## trigonal GaB₂P₂Sb (space group P3m1)
r²SCAN results
orientationally averaged effective hole mass (harmonic average): 0.230 m_0